Calculated properties

Compound	System	Method	Remark	Log10 of an upper bound on the high-pressure rate constant in s⁻¹ (200 °C)	Log10 of an upper bound on the high-pressure rate constant in s⁻¹ (300 °C)	Log10 of an upper bound on the high-pressure rate constant in s⁻¹ (400 °C)
gas-phase reaction Ti(OH)4 → Ti(OH)3 + OH	-	a collision-limit estimate on CCSD(T)//PBE0-D3(BJ)	not checked against measurements	-30.4	-22.0	-16.1
gas-phase reaction Be(OEt)2 → Be(OEt) + OEt	-	a collision-limit estimate on PBE0-D3(BJ)	not checked against measurements	-33.7	-24.4	-17.8
gas-phase reaction [ZnH(OMe)]2 → 2 ZnH(OMe)	-	a collision-limit estimate on ωB97M-V//PBE0-D3(BJ)	not checked against measurements	-1.0	2.2	4.4
the gas-phase reaction Ti(NHMe)4 → Ti(NHMe)3 + NHMe	-	a collision-limit estimate on r²SCAN-D4//PBE0-D3(BJ)	not checked against measurements	-17.9	-11.6	-7.1
gas-phase reaction Rh(C5Me5)(cod) → Rh(C5Me5) + cod	cod: 1,5-cyclooctadiene	a collision-limit estimate on r²SCAN-D4//PBE0-D3(BJ)	not checked against measurements	-22.5	-14.9	-9.5
gas-phase reaction ZrCpCl3 → ZrCl3 + Cp	-	a collision-limit estimate on CCSD(T)//PBE0-D3(BJ)	not checked against measurements	-25.6	-17.6	-11.9
gas-phase reaction Bi(OH)3 → Bi(OH)2 + OH	-	a collision-limit estimate on PBE0-D3(BJ)	not checked against measurements	-17.1	-10.9	-6.6
gas-phase reaction HfCl3(O2CH) → HfCl3 + O2CH	-	a collision-limit estimate on r²SCAN-D4//PBE0-D3(BJ)	not checked against measurements	-36.0	-26.5	-19.8
gas-phase reaction [Li(OH)]2 → 2 Li(OH)	-	a collision-limit estimate on ωB97M(2)//PBE0-D3(BJ)	not checked against measurements	-11.0	-6.1	-2.7
gas-phase reaction AlH2(NMe2) → AlH2 + NMe2	-	a collision-limit estimate on PBE0-D3(BJ)	not checked against measurements	-22.5	-15.3	-10.2
gas-phase reaction SbMe2(OH) → SbMe2 + OH	-	a collision-limit estimate on CCSD(T)//PBE0-D3(BJ)	not checked against measurements	-20.5	-13.9	-9.2
gas-phase reaction PCl2Br → PCl2 + Br	-	a collision-limit estimate on r²SCAN-D4//PBE0-D3(BJ)	not checked against measurements	-11.5	-6.7	-3.3
gas-phase reaction AsCl2(SH) → AsCl2 + SH	-	a collision-limit estimate on CCSD(T)//PBE0-D3(BJ)	not checked against measurements	-9.0	-4.5	-1.3
gas-phase reaction Ti(SiMe3)4 → Ti(SiMe3)3 + SiMe3	-	a collision-limit estimate on PBE0-D3(BJ)	not checked against measurements	-0.7	3.0	5.5
gas-phase reaction BMe2(CH2tBu) → BMe2 + CH2tBu	-	a collision-limit estimate on CCSD(T)//PBE0-D3(BJ)	not checked against measurements	-25.1	-17.2	-11.6
gas-phase reaction NHI2 → NHI + I	-	a collision-limit estimate on CCSD(T)//PBE0-D3(BJ)	not checked against measurements	1.4	4.0	5.8